At the ωB97X-D3(BJ) level, an oxidative-addition intermediate in the homogeneous gas reaction between RuH2(PF3)3 and SiH2Cl2 that produces RuH3(SiHCl2)(PF3)3 (singlet spin state, old bonds retained alongside the new) shows a Si-H distance (bond that the reaction breaks) of 1.89 Å, a Si-H Mayer bond order (bond that the reaction breaks) of 0.30, a Ru-Si distance (bond that the reaction forms) of 2.36 Å, a Ru-Si Mayer bond order (bond that the reaction forms) of 0.70, a Ru-H distance (bond that the reaction forms) of 1.64 Å and a Ru-H Mayer bond order (bond that the reaction forms) of 0.60.
According to B3LYP-D4/C-PCM, the intermediate in the aqueous cleavage of the Si-H bond of Si-H on the dimer of a nine-atom cage cut from Si(100) and capped with H (a cluster model of silicon) by HF2⁻ with NH4⁺ (3 further explicit waters, etchant at 1 mol/L, its parts already together, associative path; at this point: adduct) has a Si-H distance (bond to the leaving group) of 1.487 Å, a Si-F distance (new bond) of 2.017 Å and an angle between the new bond and the bond to the leaving group of 84 degrees.
At the ωB97X-D3(BJ) level, the post-abstraction complex for SiH2I2 + NH2 → SiHI2 + NH3 (gas phase) (2S+1 = 2) shows a Si-H distance (bond that the reaction breaks) of 2.94 Å, a Si-H Mayer bond order (bond that the reaction breaks) of 0.00, a N-H distance (bond that the reaction forms) of 1.02 Å and a N-H Mayer bond order (bond that the reaction forms) of 0.98.
At the ωB97X-D3(BJ) level, the formation of IrH(Me-amd)(SiHCl2)(CO)2 from Ir(Me-amd)(CO)2 and SiH2Cl2 by gas-phase oxidative addition (Me-amd: N,N'-dimethylacetamidinate) shows a Si-H distance (broken bond, in the product) of 2.61 Å, a Si-H Mayer bond order (broken bond, in the product) of 0.09, a Ir-Si distance (new bond in the product) of 2.35 Å, a Ir-Si Mayer bond order (new bond in the product) of 0.86, a Ir-H distance (new bond in the product) of 1.60 Å and a Ir-H Mayer bond order (new bond in the product) of 0.82.
According to ωB97X-D3(BJ), the gas-phase conversion of SiH2Cl2 to SiHBrCl2 via protonolysis by HBr with release of H2 has a Si-H distance (reacting bond in the first reactant) of 1.47 Å, a Si-H Mayer bond order (reacting bond in the first reactant) of 0.94, a Hirshfeld charge on the Si in the first reactant of 0.35 e, a H-Br distance (reacting bond in the second reactant) of 1.42 Å and a H-Br Mayer bond order (reacting bond in the second reactant) of 0.99.
According to B3LYP-D4/C-PCM, the intermediate in the aqueous cleavage of the Si-H bond of SiH2(OH)-H by water (3 further explicit waters, in pure water, associative path; at this point: adduct) has a Si-H distance (bond to the leaving group) of 1.499 Å.
According to ωB97X-D3(BJ), the gas-phase protolysis SiHCl3 + PH3 → PH2SiCl3 + H2 has a Si-H distance (reacting bond in the first reactant) of 1.47 Å, a Si-H Mayer bond order (reacting bond in the first reactant) of 0.94, a Hirshfeld charge on the Si in the first reactant of 0.35 e, a H-P distance (reacting bond in the second reactant) of 1.42 Å and a H-P Mayer bond order (reacting bond in the second reactant) of 0.98.
At the B3LYP-D4/C-PCM level, the first intermediate in the aqueous cleavage of the Si-H bond of SiH(GeH3)(OH)-H (a cluster model of SiGe) by F⁻ (3 further explicit waters, etchant at 1 mol/L, associative path; at this point: adduct) shows a Si-H distance (bond to the leaving group) of 1.490 Å, a Si-F distance (new bond) of 1.852 Å and an angle between the new bond and the bond to the leaving group of 88 degrees.
At the B3LYP-D4/C-PCM level, the first transition state in the aqueous cleavage of the Si-H bond of SiH2(CH3)-H (a cluster model of hydrogen-rich SiC or SiCO) by F⁻ (3 further explicit waters, etchant at 1 mol/L, associative path; at this point: Si-F forms) shows a Si-H distance (bond to the leaving group) of 1.491 Å, a magnitude of the imaginary frequency of 106 cm-1, a Si-F distance (forming bond) of 2.191 Å and an angle between the forming bond and the bond to the leaving group of 79 degrees.
According to ωB97X-D3(BJ), the activated complex in the gas-phase protolytic reaction between SiH2I2 and CH3SH that yields SiHI2SCH3 and H2 (on the singlet surface) has a Si-H distance (breaking bond) of 1.67 Å, a Si-H Mayer bond order (breaking bond) of 0.60, a H-S distance (breaking bond) of 1.52 Å, a H-S Mayer bond order (breaking bond) of 0.57, a Si-S distance (forming bond) of 2.27 Å and a Si-S Mayer bond order (forming bond) of 0.83.
According to ωB97X-D3(BJ), the reactant complex of the gas-phase oxidative addition NbCp(CO)3 + SiH2Cl2 → NbH(SiHCl2)Cp(CO)3 (total electron spin 0) has a Si-H distance (bond that the reaction breaks) of 1.47 Å, a Si-H Mayer bond order (bond that the reaction breaks) of 0.95, a Nb-Si distance (bond that the reaction forms) of 3.90 Å, a Nb-Si Mayer bond order (bond that the reaction forms) of 0.00, a Nb-H distance (bond that the reaction forms) of 4.11 Å and a Nb-H Mayer bond order (bond that the reaction forms) of 0.00.
According to B3LYP-D4/C-PCM, the second transition state in the aqueous cleavage of the Si-H bond of Si(OSiH3)(SiH3)2-H (a cluster model of silicon's native oxide) by NH2O⁻ (3 further explicit waters, etchant at 1 mol/L, associative path; at this point: Si-H breaks and H transfer) has a Si-H distance (bond to the leaving group) of 2.234 Å and a magnitude of the imaginary frequency of 402 cm-1.